Calculated properties

## Li4Sr3Si2N6 (No. 12)
r2SCAN meta-GGA results
modulus of rigidity (G): 67 GPa
Young's modulus E: 164 GPa

## Zr3RhN (No. 63)
r2SCAN meta-GGA results
modulus of rigidity (G): 76 GPa
Young's modulus E: 198 GPa